formula & symmetry & system & functional & remark & result \\
\hline
rhombohedral IrCo$_{2}$AgAl$_{4}$ (11$\bar{2}$0) & R$\bar{3}$m & slab thickness = 4.2 Å & r²SCAN & - & mean distance to the nearest neighbour 2.514 Å; distance between the film's outermost nuclei 2.410 Å; shortest distance between two atoms 2.472 Å \\
Rb2AgFeF6 & Fm-3m & - & PBEsol+SOC & not the ground state & largest spin moment on one atom 4.093 μB; largest orbital moment on one atom, in size 0.012 μB \\
SrCaCu2P2 & P-3m1 & (11-20) surface, 4.0 Å film & GGA-PBEsol & - & ionization potential 3.54 eV \\
monoclinic In$_{3}$GaSb$_{4}$ & Cm & point defect S$_\text{Sb}$ (site 6 of 8), sublattice concentration 1/24 & HSE06 & - & calculated gap between filled and empty levels 0.000 eV \\
Sn2Ge3Se2Te3 & R3m & - & SCAN & doubtful: the gap is so narrow that the bands may be inverted & hole mass (harmonic mean over directions) 0.291 m_e \\
orthorhombic Ni$_{2}$AgSn (100) & Ama2 & slab thickness = 8.8 Å & HSE06 & - & calculated band gap 0.00 eV \\
hexagonal ZrFeSb & P6$_{3}$mc & - & PBEsol+DMFT & - & largest lasting moment of a d shell in the paramagnet 0.891 μB; largest instantaneous moment of a d shell 1.882 μB; mass enhancement of the quasiparticles 1.960 \\
tetragonal Hf$_{3}$Si$_{2}$ & P4/mbm & - & HSE06 & - & density of states within about 0.4 eV of the Fermi level 0.510 states/eV per atom \\
paratellurite (TeO$_{2}$) & - & point defect Sc$_\text{Te}$, sublattice concentration 1/16 & HSE06 & doubtful: it includes the strain energy of another functional's geometry & substitution energy -4.58 eV \\
WSe6ICl6 & P-1 & neutral Se vacancy (site 3 of 3), 28-atom cell & LDA & - & density of states within about 0.4 eV of the Fermi level 0.580 states/eV per atom \\
D024 TiPt$_{3}$ & P6$_{3}$/mmc & point defect Ag$_\text{Ti}$ (site 1 of 2), sublattice concentration 1/8 & PET-MAD-S 1.6 (machine-learned potential) & - & substitution energy 3.66 eV \\
rhombohedral Co$_{3}$NiAl$_{3}$ & R3m & point defect Ru$_\text{Co}$ (site 1 of 3), dopant: Ru, 16.7% & GGA-PBEsol & doubtful & net spin moment of the cell 6.26 μB \\
tetragonal MgHoSn & I4/mmm & - & HSE06 & - & calculated band gap 0.00 eV \\
orthorhombic MoPt$_{2}$Si$_{2}$Ge & Pmc2$_{1}$ & - & GGA-PBEsol & - & volume 14.9 Å³ per atom \\
hexagonal Hf$_{2}$S & P6$_{3}$/mmc & point defect Y$_\text{Hf}$, sublattice concentration 1/16 & GGA-PBEsol & - & substitution energy 0.10 eV \\
monoclinic MgCu$_{2}$SiSSe$_{3}$ & Cm & point defect Cl$_\text{S}$, sublattice concentration 1/4 & HSE06 & doubtful: it includes the strain energy of another functional's geometry & substitution energy 1.19 eV \\
rhombohedral HfW$_{2}$C$_{2}$ & R$\bar{3}$m & point defect P$_\text{C}$, sublattice concentration 1/14 & rev-vdW-DF2 & - & density of states within about 0.4 eV of the Fermi level 0.433 states/eV per atom \\
tetragonal Ta$_{5}$VSn$_{2}$ & P$\bar{4}$m2 & point defect Nb$_\text{V}$, sublattice concentration 1/4 & PET-MAD-S 1.6 (machine-learned potential) & - & substitution energy -0.31 eV \\
cubic TaCo$_{2}$ & Fd$\bar{3}$m & point defect Cr$_\text{Co}$, sublattice concentration 1/16 & HSE06 & doubtful & substitution energy -0.04 eV \\
monoclinic In$_{2}$Al$_{3}$P$_{5}$ & Cm & - & PBEsol+D3 & - & calculated widest gap near the Fermi level 1.437 eV; calculated gap between filled and empty levels 1.437 eV \\
RuIrNi2Al4 & R-3m & In substituting for Ir, 1 in 4 & PET-MAD-S 1.6 (machine-learned potential) & - & substitution energy 3.64 eV \\
monoclinic V$_{4}$Cr$_{5}$ & C2/m & - & r²SCAN & - & density of states within about 0.4 eV of the Fermi level 0.737 states/eV per atom \\
hexagonal SmPtSn & P$\bar{6}$2m & - & GGA-PBEsol & - & density of states within about 0.4 eV of the Fermi level 2.839 states/eV per atom; spin polarisation near the Fermi level 84.52 %; largest spin moment on one atom 5.504 μB \\
hexagonal Zr$_{5}$Sb$_{3}$As & P6$_{3}$/mcm & point defect In$_\text{Sb}$, sublattice concentration 1/12 & optPBE-vdW & - & density of states within about 0.4 eV of the Fermi level 0.548 states/eV per atom \\
orthorhombic CoRh$_{2}$Se$_{2}$S$_{2}$ & Imma & - & HSE03 & - & density of states within about 0.4 eV of the Fermi level 0.517 states/eV per atom \\
rhombohedral Ti$_{4}$Zr$_{2}$C$_{5}$ & R$\bar{3}$m & point defect Zr$_\text{Ti}$ (q = 0) (site 1 of 2), 33-atom supercell, elemental reference states & PET-MAD-S 1.6 (machine-learned potential) & - & formation energy 0.29 eV \\
YPtZnAl2 & I4mm & - & r²SCAN & - & lattice constant a 4.109 Å; lattice constant c 10.93 Å \\
beta-GaTe & - & point defect Bi$_\text{Ga}$, sublattice concentration 1/16 & r²SCAN+D3(BJ) & doubtful: it includes the strain energy of another functional's geometry & substitution energy 1.78 eV \\
cubic Cs$_{2}$RbAsF$_{6}$ (110) & Fm$\bar{3}$m & slab thickness = 6.6 Å & r²SCAN-L & - & calculated band gap 4.33 eV \\
rhombohedral Sc$_{4}$IrNi$_{2}$Zn & R$\bar{3}$m & point defect Va$_\text{Zn}$ (q = 0), 32-atom supercell, elemental reference states & PET-OMat-S (machine-learned potential) & - & formation energy 0.91 eV \\
monoclinic WO3 & P21/c & Si substituting for W (site 2 of 2), 1 in 8 & r²SCAN & - & net spin moment of the cell 2 μB; largest spin moment on one atom 0.708 μB \\
orthorhombic ZrCoSi$_{3}$ & Cmmm & - & r²SCAN & - & density of states within about 0.2 eV of the Fermi level 0.292 states/eV per atom \\